{"compound": "diffusion of the Si self-interstitial along the coincidence interface of tetragonal WSi2(110) with Ti-terminated TiN(111)", "system": "domain-matched at 4:9 surface unit cells, 0.2° twist, TiN carrying strains of 1.2% and 0.4%", "method": "r2SCAN", "remark": "this method missed its lab check; an idealized interface", "segregation energy of the defect from the WSi2 lattice interior (negative = trapped at the boundary) [eV]": -3.10}
{"compound": "diffusion of the Si self-interstitial along the coincidence interface of tetragonal WSi2(110) with Si-terminated 3C-SiC(111)", "system": "domain-matched at 4:9 surface unit cells, 0.2° twist, SiC carrying strains of -1.7% and -2.5%", "method": "RPBE", "remark": "the same calculation in r2SCAN missed its lab check; an idealized interface", "segregation energy of the defect from the WSi2 lattice interior (negative = trapped at the boundary) [eV]": -3.75}
{"compound": "diffusion of the W vacancy along the (114)[1-10] symmetric tilt grain boundary in C11b WSi2", "method": "RPBE", "remark": "not checked against measurements", "segregation energy of the defect from the WSi2 lattice interior (negative = trapped at the boundary) [eV]": -1.20}